crystal & symmetry & system & functional & remark & result \\
\hline
monoclinic O2Zr & P2_1/c, monoclinic & defect pair of a Ga-for-Zr substitution and a F-for-O substitution, charge 0, on the O site with 3 Zr at 2.05 to 2.16 Å, atom: Zr with 6 O at 2.04 to 2.25 Å and 1 F at 2.19 Å, 2.2 Å from the defect & r2SCAN ΔSCF & such values missed their lab check, which had only other elements & core-level Zr 3d binding-energy shift (relative to the perfect crystal) 0.28 eV; initial-state part of the Zr 3d shift (relative to the perfect crystal) 0.26 eV; final-state (screening) part of the Zr 3d shift (relative to the perfect crystal) 0.02 eV \\
ZrO2 on Al2O3 (both amorphous) & - & Zr atom (bonded to 6 O at 2.00 to 2.64 Å and 1 Al at 2.89 Å; 1.8 Å from the defect's centre; 0.3 Å into the amorphous ZrO2 from the interface) at an O vacancy (charge 0; 0.5 Å into the amorphous Al2O3 from the interface) in a stack & PBEsol ΔSCF on HSE06 geometries & atoms' shifts narrowly missed their lab check; one small model of the interface & core-level Zr 3d binding-energy shift (relative to the same atom without the defect) -0.63 eV; initial-state part of the Zr 3d shift (relative to the same atom without the defect) -0.27 eV; final-state (screening) part of the Zr 3d shift (relative to the same atom without the defect) -0.36 eV \\
ZrO2/SiO2/Si(001) & - & Zr atom (bonded to 5 O at 1.98 to 2.20 Å; 8.6 Å from the defect's centre; 0.7 Å into the amorphous SiO2 from the SiO2/ZrO2 interface nearest the channel's upper face) at interstitial H (charge +1; 0.9 Å into the Si from the Si/SiO2 interface at the channel's upper face) in a stack & r2SCAN ΔSCF on HSE06 geometries & atoms' shifts narrowly missed their lab check; one small model of the interface; a final state kept from drawing electrons into an empty level; includes this model's interface dipole & core-level Zr 3d binding-energy shift (relative to the mean line inside the amorphous ZrO2 without the defect) 0.71 eV \\
amorphous ZrO2 on amorphous SiO2 & - & Zr atom (bonded to 6 O at 1.94 to 2.32 Å; 3.5 Å from the defect's centre; 1.3 Å into the amorphous ZrO2 from the interface) at interstitial H (charge +1; 4.6 Å into the amorphous ZrO2 from the interface) in a stack & PBEsol ΔSCF on HSE06 geometries & atoms' shifts narrowly missed their lab check; one small model of the interface & core-level Zr 3d binding-energy shift (relative to the mean line inside the amorphous ZrO2 without the defect) 0.47 eV; initial-state part of the Zr 3d shift (relative to the mean line inside the amorphous ZrO2 without the defect) 0.31 eV; final-state (screening) part of the Zr 3d shift (relative to the mean line inside the amorphous ZrO2 without the defect) 0.16 eV \\